DFT results

Sc₂GeO₅ (space group C2/c)
functional: r2SCAN meta-GGA
energy gain upon hole self-trapping: 1.07 eV
energy of the self-trapped hole level above the valence band maximum: 2.49 eV

AlGaP₂ (space group P4̄m2)
functional: r2SCAN meta-GGA
remark: no self-trapped carrier was found
energy gain upon hole self-trapping: 0.00 eV

Ga2SiSe (space group I-42d)
functional: r2SCAN meta-GGA
remark: no self-trapped carrier was found
energy gain upon hole self-trapping: 0.00 eV

MgZrO3 (space group R-3)
functional: r2SCAN meta-GGA
energy gain upon hole self-trapping: 0.74 eV
energy of the self-trapped hole level above the valence band maximum: 1.99 eV
O-centered hole polaron level depth: 1.99 eV

C₂H₄O₂SeS (space group Pc)
functional: r²SCAN+rVV10
remark: no self-trapped carrier was found
energy gain upon hole self-trapping: 0.00 eV

KSbClF₃ (space group Pbca)
functional: r2SCAN meta-GGA
energy gain upon hole self-trapping: 1.28 eV
energy of the self-trapped hole level above the valence band maximum: 2.87 eV
hole polaron migration barrier: 0.44 eV

CdCN2 (space group R-3m)
functional: r²SCAN+rVV10
remark: no self-trapped carrier was found
energy gain upon hole self-trapping: 0.00 eV

Ba₃Si₆O₉N₄ (space group P3)
functional: r2SCAN meta-GGA
energy gain upon hole self-trapping: 0.64 eV
energy of the self-trapped hole level above the valence band maximum: 1.63 eV